Simulation summary

Task: estimate the r2SCAN+rVV10 result for LiCl(100) on a cubic C(100) substrate.
Answer: W_sep 0.487 J m-2, shortest film–substrate distance 2.66 Å and interface dipole Δ -0.0117 eV

Task: estimate the r2SCAN+rVV10 result for Ti(10-10) on a Ga2AsP(100) [zincblende (110)] substrate.
Answer: shortest film–substrate distance 2.38 Å and interface dipole Δ -0.537 eV

Q: What does r2SCAN+rVV10 with HSE06 band edges give for YCu5(0001) on top of CdF2(111) (remark: this method failed a lab check: a barrier's change between two metals on one substrate)?
A: The electron barrier height is 0.135 eV and the hole barrier height is 5.09 eV.

Q: What does r2SCAN meta-GGA give for A15 InNb3?
A: The magnetic moment per atom is 0.00 Bohr magnetons per atom.

Q: What does GGA-PBEsol give for TaWCo6 [P-6m2]?
A: The shear elastic modulus is 150 GPa and the elastic modulus is 384 GPa.

Task: estimate the r2SCAN+rVV10 result for Co2FeAl(100) on a KMgF3(100) substrate (remark: this method failed a lab check: work of separation).
Answer: W_sep 1.11 J m-2

Task: estimate the r2SCAN+rVV10 with HSE06 band edges result for Fm-3m Cu(111) on P21/c ZrO2(110) (remark: this method failed a lab check: a barrier's change between two metals on one substrate).
Answer: electron barrier height 1.76 eV and hole barrier height 3.45 eV
Experimentally, Cu on ZrO2 has a Schottky barrier for electrons of 3.25 eV (ALD film on (100) Si, internal photoemission).

Task: estimate the r2SCAN+rVV10 with HSE06 band edges result for the rhombohedral Al2O3(01-12)/Ge2ON2(010) heterojunction.
Answer: hole barrier from Al2O3 into Ge2ON2 -0.951 eV and electron barrier from Ge2ON2 into Al2O3 2.79 eV

Q: What does r2SCAN+rVV10 give for WSi2(001) on an AlN(10-10) substrate?
A: The shortest film–substrate distance is 1.81 Å and the interface dipole Δ is 1.16 eV.

Task: estimate the r2SCAN+rVV10 with HSE06 band edges result for the SrF2(110)/Rb2TeCl6(110) heterojunction, lattice match 2.
Answer: hole barrier from SrF2 into Rb2TeCl6 -2.53 eV and electron barrier from Rb2TeCl6 into SrF2 3.46 eV

Q: What does r2SCAN+rVV10 give for Ta2AlC(0001) on a GaSb(110) substrate?
A: The shortest film–substrate distance is 2.60 Å and the interface dipole Δ is 0.987 eV.

Task: estimate the r2SCAN+rVV10 with HSE06 band edges result for the AlGaN2(010) [wurtzite (10-10)]/rhombohedral Al2O3(01-12) heterojunction.
Answer: hole barrier from AlGaN2 into Al2O3 1.38 eV and electron barrier from Al2O3 into AlGaN2 -2.43 eV

Q: What does r2SCAN+rVV10 with HSE06 band edges give for Pm-3m SrTl(110) on Pm-3m SrTiO3(110) (remark: this method failed a lab check: a barrier's change between two metals on one substrate)?
A: The electron barrier height is 0.0830 eV and the hole barrier height is 3.25 eV.

Q: What does r2SCAN+rVV10 give for CaO(100) on a BaTe(100) substrate, lattice match 2?
A: The W_sep is 0.421 J m-2, the shortest film–substrate distance is 2.86 Å and the interface dipole Δ is -0.779 eV.

Q: What does HSE06 with spin-orbit coupling where it matters, over all directions give for Cd4OS3 [I-42m]?
A: The electron effective mass m* is 0.17 m0.

Q: What does r2SCAN meta-GGA give for Nb2YRb2CsO8 [P-3m1, no. 164]?
A: The computed band gap is 4.91 eV.

Q: What does r2SCAN+rVV10 give for SnS2(0001) on a NaBr(100) substrate?
A: The W_sep is 0.193 J m-2, the shortest film–substrate distance is 3.29 Å and the interface dipole Δ is -0.0885 eV.

Q: What does r2SCAN+rVV10 with HSE06 band edges give for the LiF(100)/PrScO3(101) heterojunction, lattice match 2 (remark: 4f levels left out)?
A: The hole barrier from LiF into PrScO3 is -3.56 eV and the electron barrier from PrScO3 into LiF is 2.22 eV.

Q: What does r2SCAN+rVV10 with HSE06 band edges give for Ti(0001) deposited on orthorhombic perovskite-structured SrHfO3(001)?
A: The electron barrier height is 0.966 eV.

Task: estimate the r2SCAN+rVV10 result for TiAl(101) deposited on TiAl-terminated antiperovskite-structured Ti3AlC(001).
Answer: W_sep 2.97 J m-2, work of adhesion Wad (at most 2γ_metal) 2.97 J m-2, equilibrium contact angle 63.1 degrees and interfacial spacing d 2.30 Å

Task: estimate the r2SCAN+rVV10 with HSE06 band edges result for the TlSbTe2(0001)/BaI2(001) heterojunction.
Answer: hole barrier from TlSbTe2 into BaI2 2.06 eV and electron barrier from BaI2 into TlSbTe2 -1.73 eV

Q: What does HSE06 + spin-orbit coupling give for the Zn0.375Cd0.625Se/Zn0.5Mg0.5Se0.875Te0.125 interface, pseudomorphic on InP(001)?
A: The electron barrier from Zn0.375Cd0.625Se into Zn0.5Mg0.5Se0.875Te0.125 is 0.793 eV, the hole barrier from Zn0.375Cd0.625Se into Zn0.5Mg0.5Se0.875Te0.125 is 0.138 eV, the computed Eg(Zn0.375Cd0.625Se) is 1.62 eV and the computed Eg(Zn0.5Mg0.5Se0.875Te0.125) is 2.55 eV.

Q: What does HSE06 hybrid DFT give for Mg3Al2SnTe8 [P-4] (carriers: electrons)?
A: The effective mass m* of electrons along the axis of smallest mass from the HSE06 hybrid functional is 0.27 m0, the me* (HSE06, heaviest direction) is 0.28 m0, the assured electron density-of-states effective mass (HSE06) is 0.25 m0, the HSE06 conduction-band complexity factor is 1, the assured Nv*K* for electrons (HSE06) is 0.9 and the HSE06 minimum direct CB1–CB2 splitting near the CBM is 1.14 eV.

Task: estimate the r2SCAN+rVV10 result for MgTe(10-10) on a MgB4(100) substrate.
Answer: W_sep 0.803 J m-2, shortest film–substrate distance 2.67 Å and interface dipole Δ 1.50 eV

Task: estimate the r2SCAN+rVV10 result for the Nb2PdSe6 homobilayer (remark: this method failed a lab check: work of separation).
Answer: work of separation W_sep 0.352 J m-2

Task: estimate the HSE06 + spin-orbit coupling result for the Hg0.6875Zn0.3125Se0.125Te0.875/Zn0.125Cd0.125Mg0.75S0.125Te0.875 interface, pseudomorphic on CdTe(001).
Answer: electron barrier from Hg0.6875Zn0.3125Se0.125Te0.875 into Zn0.125Cd0.125Mg0.75S0.125Te0.875 1.42 eV, hole barrier from Hg0.6875Zn0.3125Se0.125Te0.875 into Zn0.125Cd0.125Mg0.75S0.125Te0.875 0.766 eV, computed Eg(Hg0.6875Zn0.3125Se0.125Te0.875) 0.0683 eV and computed Eg(Zn0.125Cd0.125Mg0.75S0.125Te0.875) 2.26 eV

Q: What does r2SCAN+rVV10 give for YH2(111) on an AlN(0001)A substrate, lattice match 2?
A: The shortest film–substrate distance is 1.80 Å.

Q: What does r2SCAN+rVV10 give for Fm-3m SrS(100) on P63/mmc LaSeF(10-10)?
A: The W_sep is 0.669 J m-2, the shortest film–substrate distance is 2.33 Å and the interface dipole Δ is -0.404 eV.

Task: estimate the a dielectric-dependent hybrid + spin-orbit coupling result for CaSnO3/AgNbO3 on KTaO3(001) (remark: this method failed a lab check: barrier for electrons).
Answer: electron barrier from CaSnO3 into AgNbO3 -1.08 eV

Q: What does r2SCAN meta-GGA give for Ta2BiY2LaO12 [P2/c, no. 13]?
A: The magnetic moment per atom is 0.00 Bohr magnetons per atom.

Q: What does r2SCAN+rVV10 give for Ce(001) deposited on β-YF3-structured YF3(001) (remark: this method failed a lab check: a work of adhesion's change between two substrates)?
A: The W_sep is 1.05 J m-2, the work of adhesion Wad (at most 2γ_metal) is 1.05 J m-2 and the equilibrium contact angle is 106 degrees.

Q: What does r2SCAN+rVV10 with HSE06 band edges give for F-43m InP(110) on R-3m TlBiS2(10-14), fit 2?
A: The hole barrier from InP into TlBiS2 is -0.303 eV and the electron barrier from TlBiS2 into InP is 0.682 eV.